ordered Sn₀.₂₅Ge₀.₅Si₀.₂₅ [Cm], R3m configuration, 75% heteroatomic pairs by PET-MAD-S 1.6 (machine-learned potential) -> energy relative to the Cm ordering with 62% unlike pairs 32.99 meV per atom